Simulation summary

## orthorhombic intermetallic FeCoPtNi [Pmmm]
DFT (PBEsol) results
electronic density of states near the Fermi level (within about 0.4 eV): 0.870 states/eV per atom
spin polarization near E_F: -34.19 %
highest spin magnetic moment among all atomic sites: 2.847 μB

## orthorhombic intermetallic TiTaNbMo6 [Fmm2]
SevenNet-0 (machine-learned potential) results
formation enthalpy: -0.2 eV/atom

## Ca2Ag [P-62m], (10-10) surface, 14.1 Å film
DFT (r2SCAN) results
E_vac − E_F: 2.7 eV

## tetragonal iron aluminum boride (FeAl2B2) [P4/mbm], aluminum-site germanium (Ge_{Al}), 1 of 16 replaced
DFT (PBEsol) results
ΔE_sub: 1.8 eV

## monoclinic ordered HfS1.4Se0.6 [Cm]
r2SCAN+D3(BJ) results
cell parameter a: 22.41 Å
lattice parameter b: 3.667 Å
lattice parameter c: 8.779 Å
crystal density: 6.435 g/cc
mean nearest-neighbor separation: 2.562 Å
conventional unit cell angle β: 104.4 deg

## (110) tetragonal intermetallic Gd2AgZn surface [P4/mmm], 7.6 Å thick film
hybrid DFT (HSE06) results
calculated band gap: 0.0 eV

## monoclinic intermetallic MgY3Cu8 [Cm], copper-site palladium (Pd_{Cu}) (site 3 of 4), 1 of 24 replaced
DFT (r2SCAN) results
ΔE_sub: -1.1 eV

## orthorhombic Ta2CN [Cmc21], neutral antisite carbon on the nitrogen sublattice (C_{N}), 32-atom supercell, elemental reference states
hybrid DFT (HSE06) results
remark: doubtful: it includes the strain energy of another functional's geometry
formation enthalpy: 2.1 eV

## monoclinic ordered Ga0.5Al0.5Sb0.5P0.5 [Pm]
SevenNet-0 (machine-learned potential) results
modulus of rigidity (Hill average): 21.80 GPa
Young's modulus (Voigt–Reuss–Hill average): 58.34 GPa
highest zone-center phonon frequency of the computed cell: 371.0 cm-1
energy of mixing ΔE_mix (reference states: GaAlSb2 and GaAlP2, both in space group R3m): 60.42 meV per atom
Poisson's ratio ν_H in the Hill approximation: 0.338
Vickers hardness H_V from an empirical formula: 3.292 GPa

## (110) tetragonal intermetallic InSn surface [I41/amd], 8.6 Å thick film
hybrid DFT (HSE06) results
E_vac − E_F: 3.8 eV

## (110) tetragonal intermetallic Ti3Ta2Ru4Co surface [P4mm], 8.6 Å thick film
DFT (r2SCAN) results
electronic density of states near the Fermi level (within about 0.2 eV): 0.668 states/eV per atom

## tetragonal intermetallic CrPt6Ni [P4/mmm], neutral chromium-site vacancy (V_{Cr}), 32-atom supercell, elemental reference states
DFT (r2SCAN) results
formation enthalpy: 1.9 eV

## orthorhombic intermetallic TaPt [Pmma], neutral antisite platinum on the tantalum sublattice (Pt_{Ta}) (site 1 of 2), calculated in a cell of 24 atoms
DFT (r2SCAN) results
average outward movement of the atoms coordinating the defect site: -0.001 Å
largest displacement of a host atom: 0.090 Å

## orthorhombic lutetium scandium manganese carbide (LuScMn4C4) [F222]
HSE12s results
remark: doubtful: the cell and its end members may not have kept one structure
energy of mixing ΔE_mix (reference states: ScMn2C2 and LuMn2C2, both in space group Fddd): 3.389 meV per atom

## (101) tetragonal Hg2SiTe4 surface [I-42m], 16.7 Å thick film
HISS results
E_vac − E_CBM: 4.0 eV

## trigonal intermetallic Ca3Au4Zn2In2 [P-3m1], neutral antisite gold on the indium sublattice (Au_{In}), calculated in a cell of 33 atoms
hybrid DFT (HSE06) results
electronic density of states near the Fermi level (within about 0.4 eV): 0.403 states/eV per atom

## (11-20) rhombohedral intermetallic FePtPdNi surface [R3m], 4.0 Å thick film
DFT (r2SCAN) results
net magnetization: 1.3 μB per atom

## orthorhombic In2NAs [Pmc21], neutral indium-site vacancy (V_{In}) (site 1 of 2), calculated in a cell of 32 atoms
DFT (r2SCAN) results
largest displacement of a host atom: 0.548 Å

## (101) tetragonal intermetallic Fe5Co3Pt2 surface [P4/mmm], 10.8 Å thick film
DFT (PBEsol) results
γ_surf: 2.6 J m-2

## RhNiCu6 [P4/mmm], neutral Cu vacancy (next to 8 Cu and 4 Ni), 32-atom cell
hybrid DFT (HSE06) results
electronic density of states near the Fermi level (within about 0.4 eV): 0.412 states/eV per atom

## rhombohedral cesium strontium bromide [R-3], neutral bromine-site vacancy (V_{Br}), 30-atom supercell, elemental reference states
DFT (r2SCAN) results
formation enthalpy: 4.4 eV

## hexagonal neptunium(III) iodide [P63/m]
LDA+U results
remark: not the ground state
net magnetization: 1.0 μB per atom

## SrHN [Pnma], (001) surface, 11.1 Å film
SG4 results
E_vac − E_CBM: 1.1 eV

## orthorhombic ordered Ta0.5Nb0.5FeB [Amm2], boron-site gallium (Ga_{B}) (site 1 of 2), 1 of 10 replaced
OFR2 results
electronic density of states near the Fermi level (within about 0.4 eV): 0.389 states/eV per atom
spin polarization near E_F: -9.18 %
total spin moment per cell: 20.03 μB
highest spin magnetic moment among all atomic sites: 2.378 μB